Computed values

We ran PET-OMAD-S (machine-learned potential) on hexagonal Ba2Cu2PSb (P-6m2) and found that its ΔEf is -0.68 eV per atom.
We ran optB88-vdW on monoclinic In2NbO8Sb (Cm) (remark: doubtful: it includes the strain energy of another functional's geometry) and found that its ΔEf is -1.96 eV per atom.